Sr₂Ni₂As₂N in C2/m by HSEsol -> mean density of states in a window of roughly ±0.2 eV centred on EF 0.411 states/eV per atom
PdAuSb₂ in P3̄m1, (101̄0) face, 14.7 Å slab by DFT (PBEsol) -> work function φ 4.60 eV
Ba₂PdCuN in P4/mmm, point defect C_N, 1 out of 6 by r2SCAN meta-GGA -> length of lattice vector a 5.683 Å, unit-cell parameter c 3.672 Å, average nearest-neighbor distance at the 2-coordinate dopant site 1.838 Å, relative change in mean atomic volume 0.707 %
Co2Pt in C2/m by DFT (PBEsol) -> length of lattice vector a 8.123 Å, unit cell dimension b 3.660 Å, unit-cell parameter c 5.156 Å, crystal density 14.27 g/cc, average nearest-neighbor distance 2.528 Å, interaxial angle β in the conventional cell 108.2 °
gallium selenide (GaSe) in C2/m, 2D form, 1-layer-thick film by SOGGA -> electron affinity 3.58 eV; vs expt.: GaSe (phase not stated): electron affinity = 3.35 eV
Ba2MgBi2 in Cmc21 by r2SCAN meta-GGA -> hole effective mass mh* harmonically averaged over directions 0.259 m0
Ru₄Rh₃Ni in P6̄m2, (112̄0) face, 4.0 Å slab by r2SCAN meta-GGA -> average nearest-neighbor distance 2.463 Å, extent of the slab's atomic coordinates along the surface normal 2.592 Å, minimum nearest-neighbour distance 2.290 Å
RhPdAs in P4/nmm, (100) face, 9.6 Å slab by r2SCAN+D3(BJ)-ATM -> mean density of states in a window of roughly ±0.2 eV centred on EF 0.470 states/eV per atom
Ag₂HgGeSe₂Te₂ in Fmm2, (110) face, 6.1 Å slab by r2SCAN meta-GGA (remark: doubtful: the cells may differ in a second way, such as a distortion that only some of them made, so their differences needn't come from the stated change) -> electron affinity 4.33 eV
FeCoPt₄Ni₄ in P4mm, (110) face, 7.5 Å slab by EAM (force field) -> surface energy γ 2.38 J/m2
BaCaZn in P4/nmm, (101) surface, 11.1 Å film by DFT (PBEsol) -> theoretical bandgap energy 0.00 eV
Cd₃Hg₃SeTe₅ in Pmm2, neutral point defect v_Hg (site 3 of 3), 24-atom supercell, referenced to the pure elements by r2SCAN meta-GGA -> E_f 2.12 eV
Mn₂AlSi, (100)-oriented film, slab thickness of about 8 Å, indexed in the ordered cell, Al atoms nearest the surface replaced with Ga by DFT (PBEsol) -> net spin moment 1.24 Bohr magnetons per atom
Mg₂Au in Pnma by DFT (PBEsol) -> mean density of states in a window of roughly ±0.4 eV centred on EF 0.333 states/eV per atom
Hf₂Nb₂Zn in I4/mmm by DFT (PBEsol) -> mean density of states in a window of roughly ±0.2 eV centred on EF 0.986 states/eV per atom, Hill shear modulus 53.08 GPa, E_VRH 141.0 GPa, C11 206.6 GPa, C12 106.3 GPa, C13 108.5 GPa
SrCaSn, (110)-oriented film, ~11 Å thick by TASK -> electron affinity 1.81 eV
CaCuSn in Pnma, neutral Ca interstitial, 24-atom cell, from the pure elements by DFT (PBEsol) -> E_f 2.55 eV
Pt in Fm-3m, (311) surface, 4.7 Å film by BEEF-vdW -> work function φ 6.01 eV; vs expt.: Pt (fcc (A1), Fm-3m): work function = 5.3 eV (thermionic)
stannite Cu2HgSiTe4 in I-42m by r2SCAN meta-GGA -> volume per atom 28.0 Å³/atom
Bi₃SbSe₆ in P2₁/m, (010) face, 6.1 Å slab by N12 (remark: doubtful: the cells may differ in a second way, such as a distortion that only some of them made, so their differences needn't come from the stated change) -> theoretical bandgap energy 1.11 eV
SrCu₂O₃ in Cmmm, point defect Ti_Sr, 1 out of 6 by DFT (PBEsol) (remark: doubtful) -> substitution energy E_sub 0.08 eV
Ca2SnS4 in Ama2, neutral Sn vacancy, 28-atom cell by HSE06 hybrid DFT -> theoretical widest band gap in the vicinity of the Fermi level 2.221 eV, theoretical energy gap between occupied and unoccupied states 2.221 eV; vs expt.: undoped Ca2SnS4 (orthorhombic): band gap = 2.32 eV
Hf₂TiTe₆, neutral point defect Ti_Te (next to 3 Hf) in a sheet, 27-atom supercell, referenced to the pure elements by DFT (PBEsol) -> E_f 3.66 eV
BaCuSbSe₃ in P1̄, point defect Mg_Sb, 1 out of 6 by r2SCAN+SOC (remark: doubtful: it includes the strain energy of another functional's geometry) -> substitution energy E_sub -2.68 eV